First-principles data

Compound & Space group & System & experiment & Theory & Remark & Result \\
\hline
SrMnNiGe2 & F222 & I-4m2 order & - & hybrid DFT (HSE06) & - & density of electronic states g(E) within roughly 0.4 eV on either side of the Fermi level 0.358 states/eV per atom; electron spin polarization in an energy window around E$_F$ 22.10 %; maximum local spin moment 3.984 μB \\
C$_2$MgN$_2$Se$_2$ & P2$_1$/c, #14 & - & - & HSE06+BSE & - & binding energy of the first direct exciton 1.217 eV; E$_X$ (lowest bright state) 3.667 eV; RI at 589 nm (incl. excitons) 2.127 \\
C12H12N2Te2 & P-1 & - & - & rVV10 & - & average electron effective mass 0.98 m₀ \\
Mg$_3$VNi$_4$ & R-3m, #166 & -2.4% [11-20] uniaxial strain & - & SevenNet-l3i5 (machine-learned potential) & - & elastic strain energy 2.376 meV atom⁻¹; applied uniaxial stress (σ > 0 for tension) -2.233 GPa \\
NaHgSe & C2/m, #12 & - & - & WC & doubtful & average electron effective mass 0.21 m₀ \\
CrPt & Pmma, #51 & -3% (001) biaxial strain, out-of-plane dimension fixed & unstrained CrPt (CuAu (L1_0) type, P4/mmm): ordered moment = 2.24 μB (for Cr, 298 K, neutron diffraction) & BEEF-vdW & - & density of electronic states g(E) within roughly 0.4 eV on either side of the Fermi level 0.934 states/eV per atom; maximum local spin moment 1.956 μB \\
Ti$_3$VC$_3$N & R3m, #160 & - & - & SG4 & - & density of electronic states g(E) within roughly 0.2 eV on either side of the Fermi level 0.334 states/eV per atom \\
Sr$_3$Cu$_2$Zn$_2$As$_4$ & P-3m1, #164 & under biaxial strain of -1.2% in the (0001) plane & - & DFT (PBEsol) & - & calculated band gap 0.0 eV \\